Computed values

r²SCAN+D3(BJ)-ATM predicts that a free-standing 2D crystal of monoclinic AsS$_2$ in C2, #5 (2-layer slab) has a cleaving energy of 0.26 J/m2.